First-principles data

[r2SCAN on HSE06 geometries] 4H-carborundum, nearest-neighbor Cl_C–Hᵢ pair, 4H polytype, charge -1, spin 1/2, on the hexagonal site of C, about C1 symmetry, nucleus: C with 4 Si at 1.84 to 1.89 Å, 1.84 Å from the atom with the most spin (remark: in a test radical the isotropic part was over 25% off the all-electron value): ¹³C isotropic hyperfine parameter a_iso = 25.6 MHz, anisotropic ¹³C HFC A_aniso (A∥ = A_iso + 2A_aniso) = 2.84 MHz